BiSbSe3 in Cc; GGA-PBE (remark: doubtful); total (electronic + ionic) dielectric constant 46
Ru2Co2NiSi10 (ruthenium cobalt nickel silicide) in R3m; GGA-PBEsol; heat of formation -0.5 eV atom⁻¹
CuNbO3 (copper niobium oxide) in R-3c, -3.6% [1-100] uniaxial strain; DFT-LDA; mean strain normal to the load axis 1.519 %
CdHgSSe in P3m1, ε_biax = -2% in the (0001) plane; optB88-vdW (remark: without LO-TO splitting); highest optical phonon frequency at Γ 247 cm^-1
Al5P4Sb in Imm2; GFN1-xTB (tight binding) (remark: without LO-TO splitting); highest optical phonon frequency at Γ 431 cm^-1
half-Heusler MnCuSb, fixed MnPtSb cell; GGA-PBEsol; mean NN distance 2.660 Å; Cu-site bond length averaged over the 8 nearest neighbours 2.660 Å
Ti2CN in Pmmn, -0.8% uniaxial strain along [100]; GGA-PBEsol; distance from N to its farthest first-shell neighbor 2.134 Å; mean strain normal to the load axis 0.169 %
NaFeO2 (sodium iron oxide) in C2/m; r²SCAN; maximum local spin moment 4.053 Bohr magnetons [observed: NaFeO2 (β, Pna21): ordered moment 4.2 μB (for Fe, 290 K)]
NaTlGeF6 in F-43m; GGA-PBEsol; heat of formation -2.5 eV atom⁻¹
Rb4GeS4 in P-43m, ε_biax = -3% in the (001) plane; GGA-PBEsol; mean atomic volume 30 Å³/atom
GeSnSe4, ultrathin sheet, strained +1.6% along both in-plane axes; GGA-PBE; calculated direct band gap 0.490 eV
NaSb (sodium antimonide) in P6_3/mmc; AM05 (remark: doubtful); average Fermi velocity 3.605 10⁵ m/s